With r2SCAN+rVV10, we obtain for Fr2Ac3SbPo4 (space group R-3m) a calculated electronic band gap of 1.2 eV.